Calculated properties

Cu2HgSnSSe3 (Cm) / PET-OMat-S+D3(BJ) (machine-learned potential) / formation energy: -0.3 eV per atom
Nb5CoSi2 (P-4m2) / PET-OMat-S (machine-learned potential) / formation energy: -0.3 eV per atom
BaBiO₆P (#149) / PBEsol / formation energy: -1.9 eV per atom
C₁₂H₁₀P₂Te₂ (#1) / LDA (remark: doubtful: it includes the strain energy of another functional's geometry) / formation energy: 0.2 eV per atom